formula	system	method	remark	segregation energy from an interstitial site in bulk TiN (negative if bound) (most stable site) [eV]
interstitial H at the Σ5 (210)[001] symmetric tilt grain boundary in rock-salt TiN	solute concentration at the boundary of 1 atom/0.80 nm²	r²SCAN	not checked against measurements	-2.80